{"compound": "BaO3Pu", "space_group": "Pnma, No. 62", "method": "HSE06", "calculated direct gap Eg^dir [eV]": 2.56}
{"compound": "CrF6In2Li", "space_group": "Fm-3m, No. 225", "method": "r2SCAN+U", "calculated direct gap Eg^dir [eV]": 2.32}
{"compound": "C22H40N4", "space_group": "P-1, No. 2", "method": "r2SCAN+rVV10", "calculated direct gap Eg^dir [eV]": 2.01}
{"compound": "RbTl2WF6", "space_group": "C2/m", "method": "r2SCAN+U", "calculated direct gap Eg^dir [eV]": 1.77, "bandgap calculated with spin–orbit coupling (SOC) [eV]": 1.55}